Simulation summary

An indium-for-hafnium substitution neighboring a sulfur-for-oxygen substitution in monoclinic HfO2 [P21/c] (charge 0, spin 1/2, on the O site with 3 Hf at a mean 2.08 Å, about C1 symmetry, nucleus: O with 4 Hf at 2.15 to 2.24 Å, 2.85 Å from the atom with the most spin) was studied in PBEsol on HSE06 geometries (remark: this charge is never the stable one), where its ¹⁷O isotropic hyperfine coupling constant equals -9.71 MHz, its ¹⁷O dipolar hyperfine coupling T (A∥ = a_iso + 2T) equals -6.87 MHz, its ¹⁷O nuclear quadrupole coupling e²Qq/h equals -0.59 MHz and its net spin within the atom's Voronoi cell equals 0.047 electrons.